solid Pt(C8H8F6NO2)2 (C8H8F6NO2 has SMILES COCCN=C(C=C([O-])C(F)(F)F)C(F)(F)F), molecular crystal, space group P-1, 2 formula units per primitive cell, hypothetical packing copied from the Pd analogue, an ordered model of a disordered crystal by rev-vdW-DF2 -> Pt-O bond length (avg.) 1.997 angstrom, Pt-N bond length (avg.) 2.042 angstrom, shortest non-bonded C...H distance between molecules 2.74 angstrom, shortest non-bonded F...H distance between molecules 2.47 angstrom, minimum intermolecular H–H distance 2.23 angstrom, shortest non-bonded Pt...C distance between molecules 3.47 angstrom
solid Pt(C8H5F3NO)2 (C8H5F3NO has SMILES [O-]C(=Cc1ccccn1)C(F)(F)F), molecular crystal, space group P-1, 2 formula units per primitive cell by rev-vdW-DF2 -> Pt-O bond length (avg.) 1.998 angstrom, Pt-N bond length (avg.) 2.061 angstrom, shortest non-bonded C...H distance between molecules 2.56 angstrom, shortest non-bonded F...H distance between molecules 2.34 angstrom, minimum intermolecular C–C distance 3.52 angstrom, shortest non-bonded Pt...C distance between molecules 3.38 angstrom
crystalline Pt(acac)2, molecular crystal, space group P-1, 1 formula unit per primitive cell by rev-vdW-DF2 -> Pt-O bond length (avg.) 1.997 angstrom, minimum intermolecular C–C distance 3.28 angstrom, shortest non-bonded O...H distance between molecules 2.55 angstrom, shortest non-bonded C...H distance between molecules 2.86 angstrom, shortest non-bonded Pt...C distance between molecules 3.68 angstrom